Calculated properties

compound	space group	case	functional	remark	result
Cu₅Ag₄Co	#156	-	PBEsol+DMFT	-	largest long-lived d-shell local moment in the paramagnetic state 1.725 μ_B; max. instantaneous d moment 1.932 μ_B
Cr5Al2CN2	R-3m	on the lattice of Ti5Al2CN2	PBEsol+DMFT	-	largest long-lived d-shell local moment in the paramagnetic state 3.076 μ_B; max. instantaneous d moment 3.383 μ_B
VTi₂Te₄	#2	-	PBEsol+DMFT	-	largest long-lived d-shell local moment in the paramagnetic state 2.514 μ_B; max. instantaneous d moment 2.856 μ_B
SnCr₂NiO₆	#146	(112̄0)-plane biaxial strain: -1.5%	PBEsol+DMFT	-	largest long-lived d-shell local moment in the paramagnetic state 2.924 μ_B; max. instantaneous d moment 3.060 μ_B
MgLaNi2P2	P-3m1	-	PBEsol+DMFT	-	largest long-lived d-shell local moment in the paramagnetic state 0.056 μ_B; max. instantaneous d moment 0.946 μ_B; quasi-particle mass in units of the bare band mass 1.200
IrRuMoO₆	#156	(0001)-plane biaxial strain: -1.2%	PBEsol+DMFT	-	largest long-lived d-shell local moment in the paramagnetic state 1.799 μ_B; max. instantaneous d moment 2.149 μ_B
Mg₃Ni₂Mn	#123	-	PBEsol+DMFT	not the ground state	largest long-lived d-shell local moment in the paramagnetic state 3.655 μ_B; max. instantaneous d moment 3.738 μ_B
SrRhNiBiSb	P4/nmm	-	PBEsol+DMFT	-	largest long-lived d-shell local moment in the paramagnetic state 0.122 μ_B; max. instantaneous d moment 1.131 μ_B; quasi-particle mass in units of the bare band mass 1.173
Au₄NbMg₃	#123	(001)-plane biaxial strain: +1%	PBEsol+DMFT	-	largest long-lived d-shell local moment in the paramagnetic state 0.225 μ_B; max. instantaneous d moment 1.813 μ_B; quasi-particle mass in units of the bare band mass 1.096
ZnCu₆O₈	#225	-1% [111] uniaxial strain	PBEsol+DMFT	-	largest long-lived d-shell local moment in the paramagnetic state 0.389 μ_B; max. instantaneous d moment 0.882 μ_B; quasi-particle mass in units of the bare band mass 2.868
Cu₄Fe₃	#146	keeping the Fe₃Ni₄ lattice	PBEsol+DMFT	-	largest long-lived d-shell local moment in the paramagnetic state 1.924 μ_B; max. instantaneous d moment 2.407 μ_B; quasi-particle mass in units of the bare band mass 4.542
PdSi	#221	under 3 GPa pressure	PBEsol+DMFT	-	largest long-lived d-shell local moment in the paramagnetic state 0.000 μ_B; max. instantaneous d moment 0.748 μ_B; quasi-particle mass in units of the bare band mass 1.009
CrB-type NbB	-	(001)-plane biaxial strain: +2.25%	PBEsol+DMFT	-	largest long-lived d-shell local moment in the paramagnetic state 0.000 μ_B; max. instantaneous d moment 1.686 μ_B; quasi-particle mass in units of the bare band mass 1.074
CoPd4Zn	P4/mmm	at 3 GPa	PBEsol+DMFT	-	largest long-lived d-shell local moment in the paramagnetic state 1.872 μ_B; max. instantaneous d moment 1.979 μ_B
TiCr₂Te₂Se₂	#8	-1% [100] uniaxial strain	PBEsol+DMFT	-	largest long-lived d-shell local moment in the paramagnetic state 3.674 μ_B; max. instantaneous d moment 3.853 μ_B
Co₆MgAs₄	#187	-	PBEsol+DMFT	-	largest long-lived d-shell local moment in the paramagnetic state 0.219 μ_B; max. instantaneous d moment 1.394 μ_B; quasi-particle mass in units of the bare band mass 1.450
Ag₃Ti₂	#63	-	PBEsol+DMFT	-	largest long-lived d-shell local moment in the paramagnetic state 0.738 μ_B; max. instantaneous d moment 1.811 μ_B; quasi-particle mass in units of the bare band mass 1.766
PdPtCoRu	#47	keeping the FeCoPtPd lattice	PBEsol+DMFT	-	largest long-lived d-shell local moment in the paramagnetic state 0.874 μ_B; max. instantaneous d moment 1.663 μ_B; quasi-particle mass in units of the bare band mass 1.770
SnCo₂Mn	#225	+2% [110] uniaxial strain	PBEsol+DMFT	-	largest long-lived d-shell local moment in the paramagnetic state 3.518 μ_B; max. instantaneous d moment 3.675 μ_B
Ba2NiAg3Si2	P3m1	-	PBEsol+DMFT	-	largest long-lived d-shell local moment in the paramagnetic state 0.087 μ_B; max. instantaneous d moment 0.933 μ_B; quasi-particle mass in units of the bare band mass 1.145
CuMnHf₄	#123	-1% [100] uniaxial strain	PBEsol+DMFT	-	largest long-lived d-shell local moment in the paramagnetic state 0.812 μ_B; max. instantaneous d moment 1.961 μ_B; quasi-particle mass in units of the bare band mass 1.372
CuK₂C₂O₆	#43	-	PBEsol+DMFT	-	largest long-lived d-shell local moment in the paramagnetic state 0.839 μ_B; max. instantaneous d moment 0.929 μ_B
Co₆NiGe	#187	+1.5% biaxial strain in (0001), no Poisson relaxation	PBEsol+DMFT	-	largest long-lived d-shell local moment in the paramagnetic state 0.736 μ_B; max. instantaneous d moment 1.583 μ_B; quasi-particle mass in units of the bare band mass 2.181
Pt₅Cr	#123	(001)-plane biaxial strain: -1%	PBEsol+DMFT	-	largest long-lived d-shell local moment in the paramagnetic state 0.973 μ_B; max. instantaneous d moment 2.303 μ_B; quasi-particle mass in units of the bare band mass 1.323